Relaxed structures from a DFT study of these cases:
- C on O's site with added H near the interface of amorphous SiO2 on amorphous InGaZnO4
- C on O's site near the interface of amorphous SiO2 on amorphous InGaZnO4

They can include metastable forms and reference structures, such as a clean host or a free molecule. Learned potentials proposed many of the starting structures, and made any amorphous part.

A periodic cell (CGa20HIn20O149Si35Zn20, charge +3), relaxed in HSE06:
246
Lattice="11 0 0 0 11 0 0 0 26.3236" pbc="T T T"
Si 9.259 10.098 0.069
O 7.566 9.99 0.212
O 4.605 10.336 0.304
O 9.734 0.549 0.426
O 6.708 1.926 0.463
O 1.577 7.49 0.542
Zn 8.843 2.159 0.556
O 4.631 3.764 0.597
Zn 0.448 5.831 0.563
Ga 6.236 0.188 0.745
O 2.065 2.541 0.747
O 1.931 10.429 0.821
In 5.418 5.811 0.896
O 9.555 6.027 1.066
O 6.756 7.409 1.099
O 9.993 9.055 1.11
Ga 0.883 8.85 1.847
Zn 3.01 3.937 1.915
In 8.696 7.617 1.964
In 1.779 1.064 2.179
O 9.16 3.198 2.169
O 1.067 4.821 2.245
Zn 4.485 9.574 2.527
O 6.038 10.96 2.536
O 4.346 5.525 2.681
Ga 10.711 3.715 2.934
O 2.567 8.584 2.853
O 10.863 7.61 3.125
O 0.64 10.413 3.164
O 3.408 0.064 3.296
O 6.069 3.025 3.292
Zn 7.881 2.521 3.368
O 3.2 2.656 3.377
O 0.573 2.195 3.562
Zn 3.621 7.131 3.652
O 8.161 8.669 3.729
Ga 5.562 4.686 3.845
In 4.958 1.376 3.908
Zn 0.785 6.051 3.855
Zn 7.342 10.427 3.921
O 7.041 5.786 3.999
O 5.065 8.418 4.084
Ga 2.165 9.968 4.161
O 8.531 0.953 4.303
O 10.284 4.666 4.548
In 10.6 0.708 4.737
Zn 6.749 7.59 4.73
O 2.387 6.318 4.938
In 9.945 8.291 4.869
Ga 2.401 2.357 5.007
O 6.042 0.129 5.288
O 1.756 0.676 5.438
O 4.785 4.85 5.523
In 8.389 5.111 5.452
O 2.678 9.154 5.714
O 4.193 2.147 5.822
O 7.248 3.37 5.818
Zn 4.928 9.5 5.805
O 10.733 9.906 5.809
O 8.636 7.111 6.048
O 1.767 3.711 6.109
Ga 3.068 5.052 6.221
O 0.203 7.123 6.216
Zn 10.808 3.756 6.338
In 7.823 1.395 6.404
O 10.024 1.977 6.376
Ga 1.927 7.651 6.472
O 6.155 8.092 6.701
Ga 5.575 3.64 6.754
O 8.21 10.473 7.087
In 1.947 10.608 7.262
Ga 4.444 1.126 7.362
O 3.123 6.518 7.407
O 9.325 4.904 7.461
O 4.268 10.32 7.52
Ga 9.978 6.758 7.583
Zn 10.013 9.972 7.628
Ga 7.457 8.925 7.712
O 5.999 1.979 7.771
O 3.826 4.011 7.843
Zn 5.225 6.734 7.754
O 6.321 4.98 7.971
O 1.634 8.72 8.209
O 2.803 1.331 8.261
Zn 10.289 1.769 8.366
O 0.291 0.111 8.492
Ga 2.374 3.077 8.543
O 9.142 8.257 8.466
O 8.372 2.277 8.559
O 0.546 3.336 8.722
Ga 7.919 4.139 8.695
O 0.348 6.265 8.866
O 4.438 7.829 9.265
In 2.332 7.065 9.381
O 6.873 9.423 9.397
Ga 6.754 1.613 9.627
Zn 4.904 4.259 9.596
In 4.781 9.835 9.583
Ga 10.848 4.738 9.724
O 5.1 0.81 10.034
Zn 0.99 9.686 9.979
O 6.649 3.482 10.157
O 9.007 4.754 10.179
O 3.181 3.154 10.28
O 6.75 6.618 10.549
O 3.843 5.743 10.554
In 8.56 8.996 10.572
O 2.858 10.17 10.716
O 10.273 10.197 10.78
In 3.181 1.198 10.932
Ga 5.076 7.093 10.869
O 7.74 1.006 11.109
O 1.506 7.972 11.136
O 0.817 4.948 11.293
Ga 8.14 5.907 11.366
O 9.923 2.5 11.509
Zn 2.741 4.509 11.588
Ga 10.558 0.766 11.71
O 9.327 7.223 11.692
O 1.296 1.393 11.948
In 7.936 2.926 11.894
O 4.784 8.565 11.935
O 7.612 9.287 12.432
Zn 0.198 3.542 12.543
In 0.373 6.786 12.456
O 5.793 2.637 12.561
H 5.306 3.461 12.686
In 2.774 8.94 12.658
Zn 7.979 0.175 12.89
O 7.606 4.912 12.943
O 3.696 1.138 13.042
Ga 5.84 9.279 13.311
O 2.994 4.394 13.429
O 9.932 10.948 13.362
O 6.093 0.146 13.458
O 2.307 6.98 13.515
Si 5.169 1.459 13.609
Zn 8.572 7.976 13.572
O 10.712 5.164 13.667
O 10.48 8.266 13.741
O 1.35 10.133 13.846
O 4.798 6.258 14.014
In 1.853 1.245 14.054
O 8.307 2.08 14.075
O 0.071 2.389 14.107
Si 3.219 5.793 14.184
Si 10.786 9.786 14.171
C 7.42 5.315 14.314
O 4.148 9.419 14.347
O 6.724 8.018 14.401
O 8.563 5.982 14.796
Si 9.714 2.269 14.935
Si 6.129 6.58 14.866
O 5.231 2.204 14.999
Si 9.989 5.16 15.092
In 6.869 3.337 15.335
O 9.414 3.735 15.6
O 10.245 9.827 15.698
O 3.044 5.66 15.772
O 2.194 1.877 15.914
Si 4.125 9.695 15.965
O 9.891 1.317 16.196
O 10.887 5.76 16.247
O 5.419 10.606 16.287
O 6.089 6.534 16.491
O 2.8 10.439 16.487
O 7.907 10.791 16.642
Si 9.517 10.838 16.725
O 4.269 8.32 16.764
Si 2.507 0.914 17.143
O 4.356 3.804 17.147
Si 3.339 5.079 17.24
Si 6.499 0.233 17.29
O 6.325 1.908 17.346
Si 5.154 7.3 17.637
O 1.864 4.792 17.84
Si 0.372 5.443 17.762
O 3.824 1.368 17.992
Si 4.905 2.542 18.005
O 1.315 0.847 18.21
O 4.149 6.15 18.157
O 10.04 10.579 18.211
O 0.332 6.91 18.418
O 10.363 4.434 18.506
O 5.94 8.08 18.838
O 6.371 10.687 18.79
Si 10.984 0.594 19.067
O 10.093 1.926 19.247
O 5.299 3.033 19.476
O 2.435 7.975 19.595
Si 5.839 9.485 19.737
Si 10.269 3.432 19.777
Si 0.986 7.304 19.826
O 4.275 9.702 20.064
O 3.091 4.038 20.492
O 0.369 10.982 20.492
O 0.075 8.371 20.612
O 0.618 3.444 20.657
Si 4.66 3.798 20.745
O 9.013 3.881 20.696
O 1.187 5.963 20.681
Si 3.272 8.676 20.787
O 5.329 5.261 20.91
Si 1.699 4.516 21.144
O 6.571 9.581 21.172
Si 0.632 9.681 21.397
O 4.059 7.543 21.636
O 2.213 9.479 21.708
O 4.888 2.925 22.072
Si 5.02 6.33 22.084
Si 8.755 3.86 22.288
O 6.449 6.933 22.48
O 7.474 2.952 22.621
O 1.862 4.634 22.742
Si 6.7 10.259 22.673
O 6.021 0.727 22.768
O 8.92 7.979 22.797
O 10.848 9.817 22.782
O 8.51 5.352 22.903
O 8.296 10.516 22.874
Si 6.044 2.312 23.016
O 10.117 3.376 23.008
Si 7.882 6.815 23.174
O 4.327 5.508 23.32
Si 9.398 9.443 23.34
Si 2.884 5.029 23.914
O 6.104 9.348 23.856
O 5.691 2.713 24.556
Si 10.537 3.456 24.569
O 2.376 6.336 24.747
O 0.693 2.36 24.831
O 2.941 3.688 24.84
O 7.66 6.869 24.794
O 9.527 9.446 24.944
O 2.828 9.092 25.122
O 2.929 0.916 25.2
O 10.87 4.945 25.171
O 9.105 3.209 25.33
Si 2.188 2.37 25.45
In 6.318 8.382 25.6
In 8.703 5.274 25.713
Si 2.772 7.57 25.724
Si 3.062 10.472 25.965
Si 5.906 3.193 26.082
O 6.821 4.548 26.227
O 4.34 7.299 26.188

A periodic cell (CGa20HIn20O149Si35Zn20, charge +2, net moment 1 μB), relaxed in HSE06:
246
Lattice="11 0 0 0 11 0 0 0 26.3236" pbc="T T T"
Si 9.232 10.097 0.101
O 7.539 9.966 0.208
O 6.637 1.895 0.444
O 4.541 10.32 0.375
O 9.668 0.552 0.49
O 4.574 3.766 0.603
Zn 0.417 5.809 0.591
O 1.519 7.479 0.552
Zn 8.755 2.158 0.682
O 2.009 2.541 0.744
Ga 6.213 0.159 0.764
O 1.843 10.424 0.803
In 5.382 5.793 0.929
O 9.529 6.007 1.113
O 6.745 7.373 1.143
O 9.944 9.04 1.142
Ga 0.802 8.858 1.85
Zn 2.933 3.942 1.919
In 8.686 7.588 2.048
In 1.697 1.075 2.172
O 9.042 3.179 2.288
O 1.002 4.817 2.273
Zn 4.418 9.552 2.447
O 6.036 10.936 2.558
O 4.283 5.495 2.682
O 2.431 8.564 2.847
Ga 10.616 3.735 2.974
O 0.574 10.429 3.148
O 3.35 0.032 3.194
O 6.002 3.026 3.207
O 10.735 7.614 3.189
O 3.115 2.62 3.337
O 0.495 2.204 3.556
Zn 7.827 2.619 3.647
Zn 3.481 7.089 3.578
In 4.892 1.368 3.775
Ga 5.525 4.664 3.83
O 8.082 8.655 3.801
Zn 0.67 6.053 3.907
O 4.957 8.345 3.928
O 7.027 5.754 4.025
Zn 7.236 10.42 4.048
Ga 2.115 9.976 4.142
O 8.47 0.892 4.397
O 10.19 4.718 4.565
Zn 6.6 7.553 4.608
In 10.588 0.675 4.708
O 2.326 6.285 4.923
Ga 2.418 2.343 5.018
In 9.87 8.307 4.965
O 5.701 0.03 5.3
O 1.82 0.634 5.374
O 4.788 4.849 5.511
O 7.302 3.253 5.642
In 8.237 5.184 5.647
O 4.272 2.231 5.713
O 2.645 9.091 5.665
Zn 4.763 9.274 5.732
O 10.819 9.89 5.808
O 1.809 3.693 6.123
Ga 3.078 5.048 6.185
O 10.165 1.959 6.35
Zn 10.824 3.792 6.255
O 0.175 7.091 6.25
O 8.567 7.228 6.255
In 8.02 1.382 6.492
Ga 1.907 7.614 6.489
O 6.063 7.964 6.574
Ga 5.587 3.552 6.696
O 8.258 10.316 6.9
Ga 4.649 0.88 6.953
In 1.996 10.584 7.246
O 9.459 4.885 7.397
O 3.106 6.457 7.394
Ga 7.569 8.681 7.478
O 4.23 10.165 7.456
O 6.113 1.779 7.629
O 6.626 4.958 7.587
Zn 10.058 9.954 7.637
Ga 10.088 6.716 7.711
Zn 5.299 6.604 7.761
O 4.015 3.986 7.902
O 2.998 1.3 7.987
O 1.651 8.661 8.213
Zn 10.449 1.785 8.368
O 0.368 0.09 8.47
O 8.51 2.237 8.45
Ga 2.553 2.955 8.523
O 9.279 8.252 8.499
Ga 8.001 4.066 8.606
O 0.724 3.268 8.772
O 0.425 6.153 8.972
O 6.873 9.26 9.144
O 4.421 7.74 9.247
In 2.36 7 9.402
In 4.81 9.75 9.438
Ga 6.705 1.48 9.494
Zn 4.873 4.106 9.764
Ga 10.945 4.584 9.799
O 6.646 3.36 9.873
O 5.101 0.679 10.006
O 9.08 4.725 10.041
Zn 1.042 9.625 9.986
O 3.195 3.035 10.341
O 6.657 6.42 10.257
In 8.511 9.109 10.427
O 3.807 5.664 10.579
O 2.923 10.049 10.73
O 10.307 10.149 10.695
O 7.801 0.805 10.848
Ga 5.085 7.014 10.835
In 3.301 1.082 11.064
Ga 8.061 5.809 11.195
O 1.483 7.877 11.185
O 9.969 2.44 11.294
O 0.814 4.853 11.475
Ga 10.59 0.719 11.639
O 9.169 7.224 11.553
In 7.895 2.75 11.696
Zn 2.738 4.425 11.675
O 1.345 1.218 11.951
O 4.798 8.341 12.068
O 5.765 2.418 12.309
O 7.492 9.304 12.273
O 7.37 4.639 12.426
In 0.19 6.743 12.382
Zn 10.796 3.607 12.624
In 2.777 8.855 12.677
Zn 7.94 0.159 12.826
O 3.717 1.033 13.153
O 9.964 10.841 13.246
Zn 8.551 8.075 13.313
O 3.641 4.547 13.377
O 9.936 5.271 13.431
Ga 5.814 9.247 13.374
Si 5.255 1.458 13.547
O 6.1 0.067 13.58
O 2.447 6.905 13.555
O 8.372 1.926 13.68
In 5.801 4.117 13.699
O 10.443 8.214 13.677
O 1.365 10.034 13.877
In 1.772 1.194 14.036
O 10.987 2.428 14.098
Si 10.782 9.732 14.125
Si 3.451 5.892 14.291
O 5.122 6.23 14.4
O 6.919 8.147 14.482
O 4.157 9.259 14.451
Si 9.512 2.273 14.79
O 5.409 2.45 14.802
O 7.522 5.655 14.835
Si 9.125 5.215 14.865
Si 6.443 6.799 15.227
O 9.068 3.707 15.385
O 10.201 9.805 15.634
O 2.212 1.933 15.835
O 3.08 5.627 15.816
O 9.697 1.302 16.05
C 10.005 6.239 16.045
Si 4.085 9.684 16.041
O 0.178 5.572 16.263
O 5.385 10.577 16.343
O 2.764 10.499 16.464
H 9.807 7.125 16.635
O 7.868 10.628 16.729
Si 9.458 10.83 16.651
O 6.278 6.923 16.803
O 4.159 8.379 16.981
Si 2.509 0.999 17.094
O 4.481 3.806 17.102
Si 3.449 5.026 17.271
Si 6.484 0.173 17.357
O 6.331 1.786 17.452
Si 0.545 5.328 17.832
Si 5.103 7.403 17.848
O 2.015 4.667 17.925
O 3.797 1.448 17.965
Si 4.987 2.534 17.975
O 1.293 0.975 18.142
O 10.085 10.608 18.109
O 4.207 6.117 18.197
O 0.474 6.834 18.421
O 10.468 4.391 18.566
O 6.323 10.614 18.864
Si 10.998 0.604 19
O 5.781 8.081 19.149
O 10.075 1.894 19.3
O 5.284 3.078 19.468
O 2.47 7.97 19.7
Si 10.28 3.393 19.826
Si 1.02 7.274 19.86
Si 5.761 9.543 19.913
O 4.211 9.806 20.293
O 0.43 10.923 20.384
O 3.071 4.038 20.533
O 0.05 8.33 20.594
O 0.606 3.397 20.746
Si 4.647 3.815 20.739
O 9.015 3.872 20.718
O 1.167 5.934 20.726
Si 3.236 8.698 20.928
O 5.29 5.29 20.951
Si 1.683 4.489 21.195
O 6.542 9.637 21.317
Si 0.57 9.666 21.367
O 4.021 7.561 21.773
O 2.112 9.434 21.821
O 4.869 2.935 22.066
Si 4.992 6.332 22.147
Si 8.729 3.866 22.304
O 6.417 6.942 22.549
O 7.439 2.971 22.636
O 10.722 9.896 22.698
O 1.84 4.631 22.788
O 8.866 8.019 22.846
Si 6.623 10.295 22.815
O 5.947 0.759 22.887
O 8.502 5.372 22.888
Si 6.003 2.353 23.044
O 10.057 3.359 23.065
O 8.206 10.558 23.062
Si 7.865 6.817 23.207
O 4.32 5.486 23.379
Si 9.347 9.48 23.389
Si 2.87 5.008 23.953
O 5.992 9.369 23.967
O 5.646 2.796 24.564
Si 10.489 3.422 24.621
O 0.657 2.327 24.834
O 2.36 6.308 24.793
O 7.658 6.846 24.831
O 2.914 3.655 24.854
O 9.588 9.465 24.982
O 2.801 9.071 25.146
O 2.906 0.897 25.217
O 10.833 4.915 25.208
O 9.08 3.174 25.419
Si 2.15 2.347 25.456
In 6.304 8.336 25.651
In 8.673 5.245 25.774
Si 2.735 7.554 25.761
Si 3.009 10.455 25.989
Si 5.857 3.193 26.109
O 6.794 4.53 26.292
O 4.3 7.296 26.251

A periodic cell (CGa20HIn20O149Si35Zn20, charge +1), relaxed in HSE06:
246
Lattice="11 0 0 0 11 0 0 0 26.3236" pbc="T T T"
O 6.872 4.549 0.024
Si 9.287 10.107 0.115
O 4.695 10.322 0.135
O 7.597 9.992 0.201
O 6.678 1.903 0.436
O 9.735 0.572 0.456
O 4.62 3.785 0.535
O 1.541 7.5 0.533
Zn 8.803 2.171 0.601
Zn 0.418 5.824 0.578
O 2.118 2.52 0.677
Ga 6.253 0.163 0.756
O 2.01 10.437 0.763
In 5.417 5.813 0.931
O 9.517 6.068 1.017
O 6.674 7.468 1.147
O 9.973 9.062 1.174
Zn 2.975 3.903 1.901
Ga 0.876 8.762 1.894
In 8.63 7.624 1.95
In 1.791 1.022 2.119
O 9.028 3.198 2.218
O 1.024 4.759 2.191
O 6.048 10.842 2.542
O 4.303 5.42 2.659
Zn 4.562 9.412 2.679
O 2.617 8.498 2.848
Ga 10.66 3.645 2.869
O 10.874 7.53 3.097
O 0.677 10.304 3.114
O 6.007 2.928 3.179
O 3.433 10.961 3.191
O 0.428 2.049 3.344
O 3.091 2.55 3.331
Zn 7.835 2.493 3.519
Zn 3.59 7 3.66
O 8.118 8.652 3.721
In 4.92 1.292 3.79
Ga 5.545 4.581 3.812
O 7.042 5.649 3.908
Zn 0.749 5.958 3.879
Ga 2.199 9.922 4.14
Zn 7.235 10.348 4.088
O 5.102 8.181 4.153
O 8.454 0.851 4.386
O 10.321 4.571 4.494
In 10.61 0.625 4.634
Zn 6.814 7.416 4.817
In 9.921 8.243 4.811
O 2.369 6.205 4.916
Ga 2.512 2.269 5.069
O 1.815 0.577 5.336
O 5.679 10.894 5.332
In 8.398 4.998 5.393
O 4.794 4.751 5.485
O 4.324 2.134 5.695
O 7.27 3.219 5.659
O 2.669 9.047 5.686
O 10.732 9.857 5.733
O 8.582 7.011 5.86
Zn 4.817 9.074 5.936
O 1.866 3.627 6.13
O 0.171 7.068 6.116
Ga 3.124 5.025 6.238
O 10.225 1.891 6.288
Zn 10.897 3.72 6.302
In 8.072 1.421 6.501
Ga 1.878 7.568 6.484
Ga 5.583 3.549 6.732
Ga 4.685 0.747 6.923
O 6.191 7.891 6.87
O 8.206 10.429 7.083
O 9.466 4.835 7.283
In 1.988 10.518 7.253
O 2.998 6.423 7.409
Ga 10.012 6.67 7.518
Zn 10.055 9.858 7.562
O 4.282 10.069 7.59
O 6.066 1.747 7.653
O 6.577 4.91 7.714
Ga 7.507 8.853 7.718
O 2.978 1.238 7.856
O 3.982 3.922 7.901
O 1.615 8.647 8.187
O 9.197 8.179 8.259
Zn 10.446 1.709 8.354
O 8.592 2.305 8.369
Ga 2.513 2.869 8.45
Zn 5.725 6.621 8.362
O 0.317 10.996 8.491
Ga 7.968 4.016 8.573
O 0.681 3.24 8.698
O 0.37 6.173 8.79
In 2.338 6.937 9.355
O 6.806 9.255 9.386
Ga 6.381 1.496 9.502
O 4.399 7.594 9.51
Ga 10.861 4.644 9.61
In 4.675 9.608 9.669
Zn 4.778 4.082 9.792
O 6.557 3.318 9.911
O 9.017 4.736 9.942
Zn 0.894 9.586 9.996
O 4.92 0.588 10.147
O 3.069 2.87 10.285
O 6.455 6.249 10.484
O 7.692 0.858 10.584
O 3.581 5.5 10.569
In 8.277 9.893 10.642
O 2.741 10.051 10.863
O 10.28 10.251 10.935
O 1.407 7.867 11.037
In 3.156 1.034 11.241
Ga 8.07 5.768 11.181
O 0.559 4.851 11.319
Ga 4.871 6.695 11.325
Zn 2.412 4.25 11.496
O 9.873 2.289 11.593
In 7.835 2.619 11.727
O 9.188 7.157 11.659
Ga 10.609 0.668 12.083
O 4.716 8.442 12.059
O 1.328 1.169 12.379
O 5.872 2.484 12.396
In 0.248 6.819 12.357
O 7.41 9.614 12.506
Zn 10.559 3.778 12.646
O 7.813 4.566 12.552
In 2.664 8.768 12.686
Zn 8.191 7.961 13.044
O 4.738 5.634 13.074
O 3.703 1.259 13.262
O 2.343 6.708 13.302
O 2.59 4.095 13.425
Ga 5.672 9.31 13.446
Si 5.245 1.632 13.634
O 9.822 10.675 13.588
O 10.392 5.499 13.68
O 0.778 8.905 13.669
O 5.977 0.173 13.806
Zn 7.91 0.185 13.842
Si 3.286 5.522 13.874
In 6.237 4.283 13.957
O 8.324 2.078 14.064
In 1.98 2.174 14.164
O 10.912 2.69 14.225
O 6.663 7.92 14.293
O 9.485 8.122 14.528
O 3.996 9.322 14.465
Si 10.504 9.46 14.454
O 5.346 2.66 14.844
Si 9.518 2.586 15.052
Si 9.952 5.502 15.238
O 9.163 4.107 15.543
O 3.538 5.549 15.469
O 6.68 5.519 15.465
Si 7.136 7.022 15.59
C 9.042 7.151 15.567
O 10.492 10.018 15.965
O 2.125 2.167 16.136
O 0.293 5.52 16.13
Si 4.02 9.747 16.057
O 9.759 1.571 16.291
O 5.394 10.557 16.328
O 2.74 10.648 16.429
H 9.378 7.534 16.534
O 7.936 10.77 16.511
Si 9.527 0.051 16.782
Si 3.709 5.102 17.023
O 6.587 7.684 16.952
O 4.523 3.738 17.115
O 4.09 8.487 17.056
Si 2.483 1.064 17.221
Si 6.53 0.161 17.284
O 6.343 1.756 17.442
O 2.25 4.965 17.718
Si 0.724 5.473 17.671
Si 5.221 7.608 17.819
O 4.579 6.147 17.893
Si 5.016 2.512 18.009
O 3.817 1.425 18.077
O 0.619 6.994 18.245
O 1.283 0.888 18.282
O 9.887 10.817 18.321
O 10.695 4.55 18.514
O 6.493 10.541 18.772
Si 10.943 0.736 19.146
O 10.126 2.11 19.342
O 5.686 8.124 19.288
O 5.389 3.071 19.483
O 2.616 8.135 19.595
Si 1.173 7.411 19.698
Si 10.388 3.619 19.8
Si 5.857 9.618 19.927
O 4.337 9.986 20.362
O 3.145 4.04 20.465
O 1.356 6.058 20.546
O 0.177 8.435 20.454
O 0.302 0.069 20.556
O 0.682 3.555 20.747
Si 4.719 3.849 20.712
O 9.136 4.163 20.689
O 5.299 5.351 20.901
Si 3.339 8.828 20.875
Si 1.803 4.625 21.113
O 6.71 9.747 21.279
Si 0.621 9.717 21.361
O 4.055 7.649 21.734
O 2.186 9.552 21.738
O 4.941 3.005 22.067
Si 5.026 6.41 22.089
Si 8.809 3.983 22.264
O 6.474 6.994 22.444
O 7.528 3.042 22.489
O 1.934 4.809 22.7
O 10.843 9.764 22.75
Si 6.762 10.366 22.793
O 6.091 0.833 22.871
O 8.898 8.033 22.87
Si 6.118 2.429 23
O 10.128 3.432 23.007
O 8.515 5.413 23.01
O 8.348 10.603 23.07
Si 7.848 6.88 23.233
O 4.39 5.582 23.356
Si 9.431 9.47 23.422
Si 2.943 5.067 23.913
O 6.108 9.398 23.887
O 5.816 2.888 24.525
Si 10.54 3.456 24.574
O 2.972 3.666 24.74
O 0.712 2.368 24.789
O 2.395 6.314 24.799
O 7.57 6.909 24.84
O 9.658 9.448 25.009
O 2.961 0.909 25.109
O 2.844 9.073 25.085
O 10.866 4.945 25.174
O 9.116 3.191 25.341
Si 2.221 2.361 25.386
In 8.691 5.281 25.671
Si 2.76 7.577 25.745
In 6.21 8.446 25.652
Si 3.115 10.473 25.899
Si 5.935 3.223 26.097
O 4.314 7.308 26.239

A periodic cell (CGa20HIn20O149Si35Zn20, charge +1), relaxed in HSE06:
246
Lattice="11 0 0 0 11 0 0 0 26.3236" pbc="T T T"
Si 9.332 10.075 0.079
O 7.642 9.982 0.157
O 9.8 0.534 0.42
O 6.749 1.912 0.455
O 1.545 7.509 0.519
Zn 8.878 2.134 0.561
O 4.662 3.761 0.556
Zn 0.437 5.805 0.589
Ga 6.3 0.165 0.702
O 2.15 2.512 0.677
O 2.176 10.467 0.773
In 5.417 5.814 0.91
O 9.525 6.043 0.986
O 6.653 7.479 1.124
O 9.998 9.024 1.147
Zn 3.01 3.881 1.912
In 8.621 7.598 1.883
Ga 0.895 8.696 1.923
In 1.891 1.002 2.137
O 9.107 3.168 2.172
O 1.068 4.742 2.196
O 6.043 10.788 2.457
O 4.322 5.407 2.662
Zn 4.59 9.384 2.679
O 2.664 8.456 2.844
Ga 10.723 3.602 2.864
O 10.938 7.473 3.098
O 0.722 10.267 3.088
O 6.034 2.861 3.198
O 3.166 2.518 3.337
O 3.487 10.925 3.288
O 0.524 2.031 3.387
Zn 7.874 2.44 3.41
Zn 3.646 6.986 3.713
O 8.174 8.573 3.667
Ga 5.536 4.513 3.802
In 5.001 1.221 3.907
O 7.008 5.606 3.913
Zn 0.793 5.905 3.922
Zn 7.354 10.296 3.89
Ga 2.221 9.865 4.14
O 5.133 8.206 4.181
O 8.54 0.821 4.258
O 10.337 4.519 4.476
In 10.629 0.588 4.637
Zn 6.838 7.4 4.808
In 9.958 8.172 4.797
Ga 2.469 2.222 5.028
O 2.42 6.165 4.963
O 6.051 10.921 5.243
In 8.403 4.928 5.334
O 1.76 0.539 5.355
O 4.75 4.598 5.472
O 7.256 3.166 5.681
O 2.681 9.028 5.691
O 10.697 9.807 5.741
O 4.209 1.952 5.779
O 8.608 6.941 5.814
Zn 4.993 9.298 5.892
O 1.81 3.587 6.084
O 0.231 7.01 6.11
O 10.128 1.808 6.305
Zn 10.851 3.614 6.3
Ga 3.111 4.92 6.28
In 7.922 1.251 6.388
Ga 1.961 7.514 6.479
Ga 5.605 3.506 6.746
O 6.18 7.918 6.824
O 9.43 4.758 7.231
O 8.171 10.367 7.214
In 1.892 10.455 7.216
Ga 4.416 0.916 7.321
O 3.209 6.411 7.408
Ga 10.034 6.577 7.478
O 5.996 1.769 7.647
Zn 10.003 9.77 7.577
O 4.277 10.119 7.565
O 6.461 4.905 7.734
Ga 7.498 8.749 7.806
O 3.887 3.85 7.93
Zn 5.292 6.609 8.003
O 2.746 1.194 8.077
O 9.202 8.055 8.245
O 1.653 8.575 8.161
Zn 10.321 1.618 8.348
O 8.435 2.194 8.363
Ga 7.921 3.989 8.529
O 0.257 10.91 8.498
Ga 2.41 2.888 8.597
O 0.574 3.172 8.742
O 0.459 6.067 8.707
Ga 6.564 1.47 9.438
In 2.337 6.931 9.377
O 4.409 7.603 9.543
O 6.819 9.15 9.475
Ga 10.845 4.628 9.632
In 4.713 9.621 9.678
O 9.004 4.812 9.807
O 6.607 3.287 9.9
Zn 4.842 4.117 9.866
O 4.94 0.653 9.99
Zn 0.901 9.611 10.018
O 3.021 2.91 10.387
O 3.537 5.517 10.59
O 7.665 0.71 10.682
O 6.374 6.026 10.772
In 8.272 9.718 10.814
O 2.795 10.08 10.879
O 1.407 7.902 11.033
O 10.273 10.213 10.956
Ga 8.11 5.745 11.13
In 3.209 1.055 11.271
O 0.467 4.911 11.358
Ga 4.825 6.728 11.373
O 9.904 2.29 11.545
Zn 2.338 4.316 11.557
O 9.146 7.221 11.586
In 7.853 2.48 11.753
Ga 10.587 0.669 12.056
O 4.683 8.434 12.177
O 5.865 2.68 12.346
In 0.203 6.918 12.368
O 1.324 1.061 12.451
O 8.119 4.446 12.471
Zn 10.281 3.934 12.644
O 7.326 9.352 12.61
In 2.637 8.819 12.724
O 4.63 5.65 13.136
Zn 8.062 7.668 13.121
O 3.72 1.493 13.268
O 2.275 6.773 13.374
O 2.466 4.162 13.486
Ga 5.644 9.409 13.536
O 9.693 10.715 13.532
Si 5.275 1.827 13.616
O 0.686 8.958 13.615
O 5.981 0.336 13.677
In 6.333 4.458 13.728
O 10.274 5.703 13.729
Si 3.193 5.561 13.943
Zn 7.848 0.169 14.116
O 8.294 2.099 14.073
In 1.859 2.227 14.133
O 10.824 2.889 14.224
O 7.079 6.336 14.263
Si 10.419 9.536 14.4
O 3.897 9.511 14.458
O 9.406 8.214 14.557
O 5.51 2.894 14.797
Si 9.434 2.723 15.044
O 6.566 8.727 15.021
Si 9.831 5.636 15.276
O 8.962 4.248 15.491
O 3.449 5.586 15.544
Si 7.151 7.338 15.565
C 9.038 7.344 15.708
O 10.473 10.175 15.887
O 2.145 2.055 16.079
Si 4.033 9.81 16.07
O 0.169 5.488 16.155
O 9.736 1.738 16.305
O 5.296 10.803 16.292
O 7.915 10.936 16.394
H 9.478 7.759 16.615
O 2.719 10.545 16.647
Si 9.518 0.195 16.727
O 6.425 6.843 16.907
O 4.329 8.49 16.937
Si 3.55 5.074 17.085
Si 6.506 0.264 17.229
O 4.523 3.811 17.152
Si 2.46 1.045 17.258
O 6.339 1.843 17.48
O 2.087 4.755 17.702
Si 0.618 5.413 17.683
Si 5.187 7.43 17.793
Si 4.989 2.562 18.04
O 3.78 1.493 18.104
O 4.201 6.195 18.053
O 0.649 6.945 18.23
O 1.23 0.981 18.305
O 9.838 10.89 18.261
O 10.541 4.573 18.546
O 6.552 10.505 18.648
Si 10.886 0.769 19.147
O 5.825 8.068 19.148
O 10.045 2.118 19.404
O 5.388 3.078 19.517
O 2.644 8.143 19.531
Si 1.222 7.388 19.666
Si 10.305 3.635 19.838
Si 5.931 9.567 19.805
O 4.407 9.941 20.216
O 0.222 8.408 20.421
O 0.234 0.039 20.526
O 3.119 3.948 20.501
O 1.44 6.054 20.532
O 0.633 3.589 20.733
Si 4.699 3.829 20.747
O 9.075 4.189 20.744
Si 3.378 8.847 20.796
O 5.238 5.35 20.886
Si 1.795 4.604 21.116
O 6.761 9.721 21.172
Si 0.646 9.703 21.314
O 2.233 9.616 21.633
O 4.096 7.69 21.683
O 4.959 3.002 22.102
Si 5.02 6.422 22.069
Si 8.803 3.973 22.323
O 6.498 6.94 22.405
O 7.542 3.013 22.554
O 1.916 4.792 22.704
O 10.903 9.698 22.724
Si 6.815 10.325 22.7
O 6.127 0.789 22.802
O 8.927 7.992 22.842
Si 6.128 2.378 23.014
O 10.155 3.431 23.006
O 8.404 10.565 22.977
O 8.511 5.388 23.107
Si 7.847 6.88 23.244
O 4.368 5.619 23.34
Si 9.473 9.432 23.378
O 6.183 9.336 23.785
Si 2.928 5.091 23.907
O 5.806 2.785 24.55
Si 10.58 3.453 24.571
O 0.752 2.366 24.78
O 2.987 3.708 24.761
O 2.373 6.352 24.765
O 7.566 6.943 24.844
O 9.692 9.428 24.966
O 3.007 0.938 25.067
O 2.851 9.092 25.054
O 10.905 4.937 25.174
O 9.151 3.181 25.322
Si 2.258 2.376 25.385
In 8.708 5.274 25.624
In 6.193 8.476 25.617
Si 2.756 7.599 25.724
Si 3.187 10.497 25.842
Si 5.968 3.205 26.099
O 4.308 7.31 26.212
O 6.876 4.559 26.284
O 4.799 10.324 26.286
